Calculated properties

[r2SCAN] FePdSn2Ta2 in I-42d: electron density of states mass = 1.5 m_e, effective density of conduction states at 300 K = 4.7e+19 per cm³, distance to the next conduction band = 0.00 eV, hole mass = 1.8 m_e, hole density of states mass = 6.1 m_e, effective density of valence states at 300 K = 3.8e+20 per cm³